Computed values

Pd₂NpGe₂ (I4/mmm, #139), no spin by r2SCAN meta-GGA -> crystal density 10.93 g/cm³, E_coh 4.28 eV/atom, DOS at E_F 1.542 per eV per atom
gillespite-type CrSrSi₄O₁₀ by r2SCAN+U -> crystal density 3.14 g/cm³, formation energy with respect to competing phases 3 meV per atom
AlMn₄V₂Si (P4/mmm, #123) by r2SCAN meta-GGA -> crystal density 5.80 g/cm³, formation energy with respect to competing phases 22 meV per atom, E_coh 4.17 eV/atom, DOS at E_F 0.29 per eV per atom
Nb₂CuSe₄ (Pnnm, #58) by r2SCAN+rVV10 -> crystal density 6.95 g/cm³, formation energy with respect to competing phases 33 meV per atom, E_coh 4.92 eV/atom, DOS at E_F 0.51 per eV per atom
Rb2MnS2 (Ibam) by DFT (PBE) -> crystal density 3.25 g/cm³, formation energy with respect to competing phases -36 meV per atom, E_coh 3.33 eV/atom
KVMoO6 (Cm) by r2SCAN meta-GGA -> crystal density 3.57 g/cm³, formation energy with respect to competing phases 21 meV per atom, E_coh 5.47 eV/atom
V₃Li₅O₈ (C2, #5) by r2SCAN meta-GGA -> crystal density 3.86 g/cm³, formation energy with respect to competing phases 51 meV per atom, E_coh 5.31 eV/atom
KAsO₃ (Pbcn, #60) by r2SCAN meta-GGA -> crystal density 3.36 g/cm³, formation energy with respect to competing phases -24 meV per atom, E_coh 4.12 eV/atom
CdAg₄Ca₄ (I4/mmm, #139) by DFT (PBEsol) -> crystal density 4.93 g/cm³, DOS at E_F 0.51 per eV per atom
cubic Laves phase Ir₂Ca by DFT (PBE) -> crystal density 12.96 g/cm³, formation energy with respect to competing phases 25 meV per atom, E_coh 5.98 eV/atom, DOS at E_F 1.15 per eV per atom
NaB2F7 (C2) by r2SCAN meta-GGA -> crystal density 2.07 g/cm³, formation energy with respect to competing phases 6 meV per atom, E_coh 5.06 eV/atom
MnAgCsO₃ (Pbcm, #57) by r2SCAN+U -> crystal density 5.57 g/cm³, formation energy with respect to competing phases 22 meV per atom
Tl2HgGeTe4 (I-42m) by r2SCAN meta-GGA -> crystal density 7.53 g/cm³, formation energy with respect to competing phases -5 meV per atom, E_coh 2.45 eV/atom
layered CoLiO₂, no spin by r2SCAN+U -> crystal density 5.10 g/cm³; vs measured: CoLiO2 (layered rhombohedral, R-3m): density 5.05 g/cm³
V₂Si₃O₁₁ (R3m, #160) by r2SCAN+U -> crystal density 2.04 g/cm³, formation energy with respect to competing phases 80 meV per atom
BiLuSr₂O₆ (P2₁/c, #14) by r2SCAN meta-GGA -> crystal density 7.50 g/cm³, formation energy with respect to competing phases -70 meV per atom, E_coh 5.40 eV/atom